Computed values

DFT-PBEsol run on θ-aluminium oxide in C2/m, monoclinic, interstitial Ga diffusion, path: the lowest for long-range travel along one line, charge +3 (remark: a rival form or path lies close; not checked against measurements) finished: migration volume (positive if pressure raises the barrier) = -0.4 Å^3, strain derivative of the migration barrier for biaxial strain in the (001) plane (tensile positive) = -51 meV/%, strain derivative of the migration barrier for uniaxial stress along [100] (tensile strain positive) = 7 meV/%
DD-r2SCAN run on 4H-silicon carbide, diffusion of Si-site S via Si vacancies, path: the lowest for long-range travel within one plane, charge +1 (remark: a rival form or path lies close; not checked against measurements) finished: migration volume (positive if pressure raises the barrier) = 8.0 Å^3
DFT-r2SCAN run on CuAu-type As2GaIn, interstitial Ca diffusion, an ordered alloy, path: the lowest for long-range travel within one plane, charge +2 (remark: a rival form or path lies close; not checked against measurements) finished: migration volume (positive if pressure raises the barrier) = 6.8 Å^3, strain derivative of the migration barrier for biaxial strain in the (001) plane (tensile positive) = -34 meV/%, minimum strain derivative of the migration barrier over orientations, for tensile strain under uniaxial stress along [100] of the tetragonal cell = -61 meV/%, (∂Em/∂ε)_max over orientations, uniaxial stress along [100] in the tetragonal setting, tension positive = 28 meV/%
DFT-HSE06 run on monoclinic ZrO2 in P21/c, Sb migration by the interstitial mechanism, path: the lowest for long-range travel within one plane, charge -1 (remark: a rival form or path lies close; not checked against measurements) finished: migration volume (positive if pressure raises the barrier) = 7.6 Å^3, strain derivative of the migration barrier for biaxial strain in the (001) plane (tensile positive) = -195 meV/%, strain derivative of the migration barrier for uniaxial stress along [100] (tensile strain positive) = 12 meV/%
DFT-PBEsol run on zinc-blende AlAs in F-43m, Au migration by the interstitial mechanism, path: the lowest for long-range travel, charge +1 (remark: a rival form or path lies close; not checked against measurements) finished: migration volume (positive if pressure raises the barrier) = -3.2 Å^3, strain derivative of the migration barrier for biaxial strain in the (001) plane (tensile positive) = 14 meV/%, minimum strain derivative of the migration barrier over orientations, uniaxial stress along [110] (tensile strain positive) = 3 meV/%, maximum strain derivative of the migration barrier over orientations, uniaxial stress along [110] (tensile strain positive) = 11 meV/%
DFT-r2SCAN run on elemental silver, diffusion of Ag-site Nb via Ag vacancies, path: the lowest for long-range travel (remark: a rival form or path lies close; the same calculation in PBEsol missed its lab check) finished: migration volume (positive if pressure raises the barrier) = 1.9 Å^3, rate of change of the diffusion barrier with equibiaxial tensile strain in the (111) plane, lowest value over orientations = -36 meV/%, maximum ∂Em/∂ε_biax over orientations, (111) plane, tensile strain positive = 10 meV/%, minimum strain derivative of the migration barrier over orientations, uniaxial stress along [100] (tensile strain positive) = -61 meV/%, maximum strain derivative of the migration barrier over orientations, uniaxial stress along [100] (tensile strain positive) = 28 meV/%
DFT-r2SCAN run on rhombohedral perovskite lanthanum aluminum oxide, interstitial C diffusion, path: the lowest for long-range travel, charge -2 (remark: rough, as the host's stress is far from linear; a rival form or path lies close; not checked against measurements) finished: migration volume (positive if pressure raises the barrier) = 4.5 Å^3, strain derivative of the migration barrier for biaxial strain in the (001) plane (tensile positive) = -113 meV/%, minimum strain derivative of the migration barrier over orientations, uniaxial stress along [100] (tensile strain positive) = -174 meV/%, maximum strain derivative of the migration barrier over orientations, uniaxial stress along [100] (tensile strain positive) = 64 meV/%
DFT-HSE06 run on alpha-beryllia, diffusion of O-site S via O vacancies, path: the lowest for long-range travel within one plane, charge +2 (remark: a rival form or path lies close; not checked against measurements) finished: migration volume (positive if pressure raises the barrier) = 1.0 Å^3, strain derivative of the migration barrier for biaxial strain in the (001) plane (tensile positive) = 46 meV/%, minimum strain derivative of the migration barrier over orientations, uniaxial stress along [100] (tensile strain positive) = -40 meV/%, maximum strain derivative of the migration barrier over orientations, uniaxial stress along [100] (tensile strain positive) = 111 meV/%
DFT-HSE06 run on hexagonal La2O3 in P-3m1, Pd migration by the interstitial mechanism, path: the lowest for long-range travel within one plane, charge 0 (remark: a rival form or path lies close; not checked against measurements) finished: migration volume (positive if pressure raises the barrier) = -4.3 Å^3, strain derivative of the migration barrier for biaxial strain in the (001) plane (tensile positive) = 23 meV/%, minimum strain derivative of the migration barrier over orientations, uniaxial stress along [100] (tensile strain positive) = -15 meV/%, maximum strain derivative of the migration barrier over orientations, uniaxial stress along [100] (tensile strain positive) = 41 meV/%
DFT-HSE06 run on cubic yttrium(III) oxide, diffusion of O-site N via O vacancies, path: the lowest for long-range travel, charge -1 (remark: a rival form or path lies close; not checked against measurements) finished: migration volume (positive if pressure raises the barrier) = 1.7 Å^3, rate of change of the diffusion barrier with equibiaxial tensile strain in the (001) plane, lowest value over orientations = -47 meV/%, maximum ∂Em/∂ε_biax over orientations, (001) plane, tensile strain positive = 30 meV/%, minimum strain derivative of the migration barrier over orientations, uniaxial stress along [110] (tensile strain positive) = -47 meV/%, maximum strain derivative of the migration barrier over orientations, uniaxial stress along [110] (tensile strain positive) = 30 meV/%
DFT-HSE06 run on sinoite (disilicon dinitride oxide), interstitial Ni diffusion, path: the lowest for long-range travel along one line, charge 0 (remark: a rival form or path lies close; not checked against measurements) finished: migration volume (positive if pressure raises the barrier) = 3.2 Å^3, strain derivative of the migration barrier for biaxial strain in the (001) plane (tensile positive) = -32 meV/%, strain derivative of the migration barrier for uniaxial stress along [100] (tensile strain positive) = -1 meV/%
DFT-PBEsol run on BN in F-43m, Br migration by the interstitial mechanism, path: the lowest for long-range travel, charge -1 (remark: a rival form or path lies close; not checked against measurements) finished: migration volume (positive if pressure raises the barrier) = -1.4 Å^3, rate of change of the diffusion barrier with equibiaxial tensile strain in the (001) plane, lowest value over orientations = 9 meV/%, maximum ∂Em/∂ε_biax over orientations, (001) plane, tensile strain positive = 73 meV/%, minimum strain derivative of the migration barrier over orientations, uniaxial stress along [110] (tensile strain positive) = -106 meV/%, maximum strain derivative of the migration barrier over orientations, uniaxial stress along [110] (tensile strain positive) = 115 meV/%